First-principles data

Q: What does r2SCAN give for Sc₃HfZr₂ (Pmmn, no. 59) (remark: metallic, and in good metals electrons carry most of the heat)?
A: The K/G is 2.40, the longitudinal sound velocity is 4.33 km s⁻¹, the transverse acoustic velocity is 2.24 km s⁻¹, the Debye velocity is 2.51 km s⁻¹, the characteristic Debye temperature Θ is 259 K and the κ_L,min is 0.59 W m⁻¹ K⁻¹.